Compound  Space group  System  Method  Remark  Result
spinel CuNi2S4  -  -  PBE  -  E_form -0.3 eV/atom
monoclinic Na6Mn5Te8  C2  -  a learned potential, harmonic, on a structure that the potential relaxed and DFT didn't  -  lowest zone-center optical phonon frequency (MLIP, imaginary shown as negative) 25 cm^-1; MLIP highest zone-center phonon frequency without the non-analytical correction 223 cm^-1; MLIP-predicted frequency of the softest cell-doubling mode (negative for an unstable mode) 11 cm^-1; largest imaginary phonon frequency from a machine-learning potential (given as negative, 0 if none) 0 cm^-1; highest phonon frequency from a machine-learned interatomic potential 228 cm^-1; MLIP-predicted mean phonon wavenumber 115 cm^-1
tetragonal Be2UZrN4  I-4  -  r2SCAN  -  mass density 7.89 g/cc; cohesive energy E_c 5.83 eV/atom
tetragonal BiCuOTe  P4/nmm  -  HSE06  -  average volume per atom 19 A^3/atom
Eu(PF6)Br  R3m  -  r2SCAN+rVV10  the magnetic order is undecided  magnetic moment 0.8 μB/atom
Cd3SiO5  P4/nmm  -  DD-r2SCANH with spin-orbit coupling  -  DD-r²SCANH direct–fundamental gap difference E_g,dir − E_g 0.00 eV
Zr4Co2In5  P2/m  -  r2SCAN  -  average volume per atom 20 A^3/atom
Na5GaO4  P-4m2  -  HSE06  -  computed bandgap 3.8 eV
CsCuF4  P4/mmm  -  r2SCAN  -  computed bandgap 1.1 eV
monoclinic TaAs2  C2/m  -  PBE  -  average volume per atom 18 A^3/atom
monoclinic TlY2F7  P21/m  -  PBE  -  magnetic moment 0.0 μB/atom
ThOs2  P63/mmc  no spin  PBE  -  computed bandgap 0.0 eV